At the PBE level, the (100) surface of CaNi2Ge2 (space group I4/mmm) (4.0 Å film) shows a density of states within about 0.2 eV of the Fermi energy of 0.676 states/eV per atom.

At the r2SCAN level, Bi2V2O7Cl (space group P1) (far pair) shows a cell length a of 7.043 angstrom, a b lattice parameter of 7.148 angstrom, a unit-cell edge length c of 7.679 angstrom and a minimum distance between the two chlorine atoms of 4.041 angstrom.